Simulation summary

Zn2Sr3Ba (space group No. 99), +2% uniaxial strain along [001], other dimensions held by SevenNet-0 (machine-learned potential) → energy relative to the unstrained cell 1.457 meV/atom, uniaxial stress, positive in tension 0.642 GPa
RbGeO6I (space group No. 149) by PBEsol+D3(BJ) → volume 15.3 Å³/atom
SnYCd2N (space group No. 123) by vdW-DF3-opt1 (remark: doubtful: it includes the strain energy of another functional's geometry) → energy of formation -0.36 eV/atom
BaLaCu4 (space group P6/mmm) by HSE → energy of formation -0.12 eV/atom